First-principles data

formula & symmetry & system & theory & remark & La 3d initial-state CLS (binding-energy scale, perfect-crystal reference) of one atom at a distance of 4.8 Å from the defect centre [eV] & La 3d initial-state CLS (binding-energy scale, perfect-crystal reference) of one atom at a distance of 5.4 Å from the defect centre [eV] \\
\hline
hexagonal La2O3 & P-3m1 & Ge on La's site next to a vacancy of O, charge +3, on the O site with 6 La at 2.73 Å and the O site with 4 La at 2.37 to 2.45 Å & r²SCAN & such values missed their lab check, which had only other elements & 0.34 & 0.54 \\